First-principles data

Compound  System  Functional  Remark  log10 permeability in mol/(m s Pa) at 25 °C (dilute-gas limit, median of 5 cells)  log10 permeability in mol/(m s Pa) at 200 °C (dilute-gas limit, median of 5 cells)  log10 permeability in mol/(m s Pa) at 400 °C (dilute-gas limit, median of 5 cells)
vitreous Nb2O5  one N2 molecule  transition-state theory on r²SCAN on r²SCAN+rVV10 geometries  not checked against measurements; a learned potential made the glass; uncertain by an order of magnitude or more; a real film may be far more permeable; in some cells a lower path may be missing  -55.2  -40.6  -33.1